When O-vacancy defect near the interface of an amorphous Al₂O₃ film on amorphous In₃GaZn₂O₈ (5.4 Å from interface 1 in a-In₃GaZn₂O₈, coordinated by 3 In and 1 Zn) is calculated with TASK (remark: one site in one model; a metastable level in HSE06; the glass itself may hold the carrier; a nearby site is lower; a lower state of another sort isn't counted; a charge may be bound only by the small cell; a lower structure may be missing; the same calculation in HSE06 missed its lab check), the +2/+1 trap level above the valence band edge of amorphous In₃GaZn₂O₈ is 2.03 eV.